Calculated properties

Formula  Case  Functional  Remark  Result
bare Ru(0001)  band of the scissor of NH2 bonded to two Ru (2 modes per cell) at the reacting site after the step N2H4 → NH2* + NH2* (N2H4 dissociates at its N-N bond), 1.0 nm² cell  r2SCAN+rVV10  such values missed their lab check in r2SCAN+rVV10; the product may have lower forms  intensity-weighted centroid of the harmonic frequencies 1545 cm⁻¹; harmonic frequency with H replaced by D 1138 cm⁻¹
an O vacancy near the interface of HfSiO4 on Si(001)  7.1 Å into the amorphous HfSiO4 from interface 1, the upper (001) face of Si against HfSiO4, total charge 0, reaction: the O vacancy + H2 → 2 H on its cations  HISS + transition-state theory with a kT/h prefactor  one path at one site in one model; not checked against measurements  log10 k<sub>f</sub> (k<sub>f</sub> in s⁻¹, ZPE-corrected) at 125 °C 4.5; log10 k<sub>f</sub> (k<sub>f</sub> in s⁻¹, ZPE-corrected) at 400 °C 8.1; zero-point-corrected log10 of the reverse reaction rate in s⁻¹ at 125 °C -4.1; zero-point-corrected log10 of the reverse reaction rate in s⁻¹ at 400 °C 3.1
β-Si<sub>3</sub>N<sub>4</sub> (0001) surface without adsorbates  C atom (in C4F5; bonded to F and 2 C, and to N of the surface) of reacted octafluorocyclobutane (split into C4F5 (on N and Si) and 3 × F (on Si)), adsorbed at an areal density of 0.67/nm²  r2SCAN ΔSCF on r2SCAN+rVV10 geometries  not checked against measurements; the surface is metastable, as it has a lower form; other products may be lower  core-level C 1s binding-energy shift (relative to C bonded to 2 F and 2 C in gaseous C4F8) -2.13 eV; initial-state part of the C 1s shift (relative to C bonded to 2 F and 2 C in gaseous C4F8) -0.39 eV; final-state (screening) part of the C 1s shift (relative to C bonded to 2 F and 2 C in gaseous C4F8) -1.74 eV
gaseous Ga(NCO)  name: (isocyanato)gallium  binary-encounter-Bethe (BEB) theory on G0W0 levels//ωB97X-D3(BJ)  not checked against measurements  incident electron energy at maximum ionization cross section 84 eV